MoBO3 (space group R-3c), double counting: following, bands: r2scan, kelvin: 600, wavelength: 633
functional: r2SCAN+DMFT at 600 K with no U on the anions
Eg (paramagnetic, DMFT optics): 1.8 eV
reflectivity at 633 nm (DMFT): 15 %
optical absorption coefficient α at λ = 633 nm (DMFT): 1.2 per μm
threshold energy hν for an absorption coefficient of 5 per μm (insulator, DMFT): 2.5 eV
DMFT solar absorptance of a 200 nm film: 25 %

VWO4 (space group Cmmm), double counting: following, bands: r2scan, kelvin: 600, wavelength: 633
functional: r2SCAN+DMFT at 600 K with no U on the anions
remark: as a metal, which may be false
Eg (paramagnetic, DMFT optics): 0.0 eV
reflectivity at 633 nm (DMFT): 24 %
optical absorption coefficient α at λ = 633 nm (DMFT): 9.6 per μm
∫σ_DMFT(ω)dω/∫σ_band(ω)dω for ħω below 0.5 eV: 3 %
DMFT-calculated solar-weighted absorptance of the optically smooth metal: 78 %
visible light transmittance of a 10 nm metal film (DMFT): 62 %

FeO2 (space group C2/m), double counting: following, bands: pbesol, kelvin: 600, wavelength: 633
functional: PBEsol+DMFT at 600 K with no U on the anions
Eg (paramagnetic, DMFT optics): 2.2 eV
reflectivity at 633 nm (DMFT): 11 %
optical absorption coefficient α at λ = 633 nm (DMFT): 0.0 per μm
threshold energy hν for an absorption coefficient of 5 per μm (insulator, DMFT): 2.8 eV
DMFT solar absorptance of a 200 nm film: 14 %